Calculated properties

| Compound | Symmetry | Case | Theory | Remark | Result |
|---|---|---|---|---|---|
| overall reaction WBr5(g) + (5/2) HCHO(g) = W(s) + (5/2) CO(g) + 5 HBr(g) | - | - | ωB97M(2) with measured sublimation enthalpies | the same calculation in ωB97M-V missed its lab check | ΔH$_{r}$ at 298 K 0.66 eV |
| cubic Al$_{3}$GaP$_{4}$ | P$\bar{4}$3m, #215 | tin incorporated on the phosphorus sublattice, chemically ordered alloy | r2SCAN | - | shortest Sn–Ga bond length, q = 0 2.53 Å; Sn dopant offset from the lattice site at q = 0 0.06 Å |
| elementary step CH$_{3}$CH$_{2}$I* → CH$_{3}$CHI* + H* on CO-covered Ru(0001) with 9.8 preadsorbed CO per nm² | - | slab cell with a surface area of 1.02 nm² | RPBE//rev-vdW-DF2 | an adsorbed state may be short-lived; further bonds break past the saddle | transition-state energy relative to the separately adsorbed products 0.31 eV |
| monoclinic hafnium oxide | P2$_{1}$/c, #14 | yttrium incorporated on the hafnium sublattice adjacent to copper in an interstitial position, charge +1, spin 1/2, about C1 symmetry, nucleus: Hf with 7 O at 2.05 to 2.23 Å and 1 Cu at 2.55 Å, 2.55 Å from the atom with the most spin | HSE06 | hardly checked against measurements for such a metal; the isotropic part lacks core polarization | ¹⁷⁷Hf principal hyperfine coupling constant (smallest in magnitude) -5.20 MHz; ¹⁷⁷Hf A-tensor eigenvalue of intermediate magnitude -5.56 MHz; ¹⁷⁷Hf principal hyperfine coupling constant (largest in magnitude) -6.28 MHz |
| N dangling bond backed by three Ga, with the N replaced by Se, near the Al$_{2}$SiO$_{5}$/GaN(0001) interface | - | depth 1.2 Å in the GaN, N-polar (000$\bar{1}$) face against Al$_{2}$SiO$_{5}$, interface 2 | HSE06 | one site in one model; this method missed its lab check | A$_{iso}$(14N) of the atom with the highest spin population, q = +1 35.2 MHz |
| clean AlAs(001) with a c(4×4)β surface reconstruction | - | reaction InCl(g) → InCl* (adsorption of a growth species), A$_{cell}$ = 1.28 nm² | RPBE//r2SCAN+rVV10 | not checked against measurements; a bond of the slab itself opens | E$_{ad}$ (negative if bound) -0.04 eV |
| rearranged configuration of F- and NH-bearing amorphous Si$_{3}$N$_{4}$ | - | one impact of a neutral 5 eV O atom, perpendicular incidence, target point 0.1 Å from the highest Si, line 0.69 Å from F lying 0.6 Å above the top and 0.10 Å from Si lying 0.8 Å below the top, substrate at 0 K, depth zero at the host's highest atom and negative above it | r2SCAN molecular dynamics | one trajectory, not a mean; a learned potential made the glass | distance from the impinging particle to its closest neighbor after 1.2 fs of simulation time 2.86 Å; distance from the impinging particle to its closest neighbor after 9.3 fs of simulation time 2.26 Å; distance from the impinging particle to its closest neighbor after 17.4 fs of simulation time 1.71 Å; distance from the impinging particle to its closest neighbor after 29.9 fs of simulation time 1.52 Å; distance from the impinging particle to its closest neighbor after 44.9 fs of simulation time 2.12 Å; distance from the impinging particle to its closest neighbor after 56.9 fs of simulation time 1.70 Å |
| bare Ir(111) | - | ordered monolayer of the phosphonic acid C12H11O3P (R-PO(OH)2 → RPO3H* + ½ H2, R = biphenyl-4-yl), 3.93 molecules per nm², 2 per cell | BEEF-vdW on rev-vdW-DF2 geometries | not checked against measurements; a thicker slab probably binds a little more strongly | per-molecule reaction energy ΔE$_{r}$ (from the uncoated surface and gaseous reactant, ΔE$_{r}$ < 0 favorable) -1.43 eV |
| monoclinic (P21/c) HfO2 with Lu on 6.25% of the cation sites and compensating vacancies on 1.56% of the O sites | - | clamped to the polar phase's (111) plane at -2% biaxial strain, in its own lowest orientation, one quasi-random Hf30Lu2O63 cell | r2SCAN | not checked against measurements; the monoclinic phase is strongly distorted | mean static relative permittivity at constant strain 20.7; static permittivity normal to the film at fixed strain, with its long axis at about 55° to the film's normal, its twofold axis at about 55° to the film's normal and the normal within its acute angle 20.6; direction-averaged optical permittivity 4.50; minimum principal value of the static relative permittivity tensor at fixed strain 15.0; middle eigenvalue of the static dielectric tensor at fixed strain 20.4; highest principal static relative permittivity at constant strain 26.8 |
| WN | Pm-3m | Pd on W's site, rich limits set by the pure elements or spontaneous vacancies, ignoring other compounds | r2SCAN | not checked against measurements | solution energy of Pd under W-rich conditions, relative to bulk Pd 3.36 eV; solution energy of Pd under N-rich conditions, relative to bulk Pd 2.40 eV |
| carbon interstitial near the interface of nitrided SiO$_{2}$ on polar 4H-SiC surfaces | - | 2.2 Å into the amorphous SiO2 from interface 2, the C face, (000-1), of 4H-SiC against nitrided SiO2, bonded to 1 O + 1 Si at charge +2, bonded to 1 O + 2 Si at charge -2 | HSE06 | one site in one model; one charge is only metastable; includes a wider rearrangement of the stack; its rebonding leaves an atom further out short of a bond; the defect moves or rebonds away from this site; not converged with the cell's size; this method missed its lab check; includes rebonding | mass-weighted structural difference between the equilibrium geometries in charge states 0 and -1 9.5 amu^½ Å |
| Σ9 (114) twin boundary in B20 CoSi | - | - | LDA + Landauer transport | the same calculation in r2SCAN missed its lab check on pure metals' clean boundaries; sensitive to the cell, as the crystal has few channels; its magnetic state is unsure | RA of the spin-up channel alone 51.2 fΩ m²; specific resistance for spin-down electrons 51.2 fΩ m² |
| hexagonal niobium nitride (NbN) | P$\bar{6}$m2, #187 | vacancy-assisted zinc migration, on the N sublattice, in a pair with one N vacancy | optB86b-vdW on r2SCAN geometries | not checked against measurements | solute–vacancy binding energy (positive = attractive) 0.58 eV |
| gaseous Fe(CO)3(thf) | - | name: tricarbonyl(tetrahydrofuran)iron | ωB97M-V//ωB97X-D3(BJ) | not checked against measurements; spin-contaminated | EA (vertical) 0.10 eV; EA_ad 0.60 eV; VDE of the anion 1.20 eV |
| reaction TaCp2* + H* → Ta(Cp)* + CpH* on Si-terminated TaSi2(10-12) | - | - | RPBE//rev-vdW-DF2 | this method puts whole depositions too far uphill | energy change of the surface reaction, each species adsorbed on its own -1.37 eV |
| pristine copper (111) substrate | - | O atom (bonded to C and Ti, and to Cu of the surface; one of 3 alike) of intact adsorbed Ti(OiPr)4, adsorbed at a surface density of 0.67 × 10¹⁴ per cm² | r2SCAN+rVV10 | - | internuclear distance of the oxygen-carbon bond 1.44 Å; internuclear distance of the oxygen-titanium bond 1.84 Å; oxygen–copper bond distance to the surface 2.22 Å; height along the surface normal, measured from the adsorbate-free slab's topmost heavy atom 2.3 Å |
| LaF3(0001) | - | ligand transfer F* + BCl3 → Cl* + BFCl2, which hands Cl to a top La atom (originally bonded to 9 F; already with 1 Cl in place of as many F), 1.33 nm² cell | rev-vdW-DF2//r2SCAN+rVV10 | r2SCAN+rVV10 missed its lab check on barriers; a lower path may exist; other bonds change too | energy barrier from the adsorbed state 0.56 eV; ΔE$_{TS}$ (relative to the separated reactants) -0.47 eV; barrier for the reverse step, starting from the adsorbed products 0.46 eV |
| rhombohedral lanthanum aluminate | R$\bar{3}$c, #167 | boron incorporated on the oxygen sublattice | DD-RSH-CAM | - | shortest B–Al bond length, q = -1 2.04 Å; B dopant offset from the lattice site at q = -1 0.02 Å; shortest B–Al bond length, q = -2 2.02 Å; B dopant offset from the lattice site at q = -2 0.04 Å; shortest B–Al bond length, q = -3 1.99 Å; B dopant offset from the lattice site at q = -3 0.02 Å |
| tetragonal zirconium silicate (ZrSiO$_{4}$) | I4$_{1}$/amd, #141 | aluminum incorporated on the silicon sublattice adjacent to phosphorus incorporated on the silicon sublattice, charge +1, spin 1/2, about Cs symmetry, nucleus: Al with 4 O at 1.71 to 1.81 Å, part of the defect, 1.81 Å from the atom with the most spin | PBEsol on HSE06 geometries | the isotropic part lacks core polarization | isotropic ²⁷Al HFCC -18.2 MHz; axial part b of the aluminum-27 hyperfine interaction (A∥ = A$_{iso}$ + 2b) 0.79 MHz |
| hexagonal lanthanum oxide | - | hafnium incorporated on the lanthanum sublattice adjacent to hafnium incorporated on the lanthanum sublattice, charge +2, on the O site with 4 La at 2.37 to 2.45 Å, atom: O with 2 Hf at 2.22 Å, 4 La at 2.66 to 3.25 Å and 3 O at 2.83 to 2.87 Å, 2.2 Å from the defect | HSE06 ΔSCF on r2SCAN geometries | such values missed their lab check | O 1s binding energy shift with respect to the corresponding site in the pristine bulk 0.98 eV; O 1s BE shift referenced to the mean over O sites in the pristine host 0.72 eV |
| wurtzite aluminum nitride | - | calcium incorporated on the aluminum sublattice adjacent to titanium incorporated on the aluminum sublattice, charge +1, spin 1/2, about C1 symmetry, nucleus: Ca with 5 N at 2.16 to 2.84 Å, part of the defect, 2.21 Å from the atom with the most spin | PBEsol on HSE06 geometries | the isotropic part lacks core polarization | ⁴³Ca Fermi contact coupling 4.20 MHz; anisotropic ⁴³Ca hyperfine constant b (A∥ = a + 2b) -8.90 MHz |
| one added water molecule (whole or as two hydroxyls) in amorphous In-Ga-Zn oxide (In:Ga:Zn = 1:4:1) | - | mean over sites beside voids, Fermi level at the conduction band minimum, against water vapour | HSE06 (relaxed in HSE06) | a learned potential made the glass; not checked against measurements, and a related check on crystals missed; without dispersion | E$_{form}$, q = 0, as two hydroxyl groups -0.47 eV; defect formation energy in charge state 0, molecular (undissociated) form -0.17 eV |
| interstitially incorporated N$_{2}$ molecule in amorphous gallium-zinc oxide (Ga:Zn molar ratio of 1:5) | - | - | HISS | a learned potential made the glass; not checked against measurements; a lower hop is often missed; one hop doesn't show how mobile it is | σ of the lowest single-hop migration energy E$_{m}$ of N$_{2}$ over void-adjacent sites (q = 0) 0.56 eV |
| hexagonal molybdenum phosphide (MoP) | P$\bar{6}$m2, #187 | unsupported 1.11-nm-thick nanosheet with (0001) faces, made, thickness 7 atomic layers, two Mo-terminated surfaces, plus an ordered top-side Cl adlayer, areal density 5.5 at./nm² | PBEsol on rescaled r2SCAN geometries | this method missed its lab check on elements' work functions | work function Φ averaged over both faces 4.31 eV |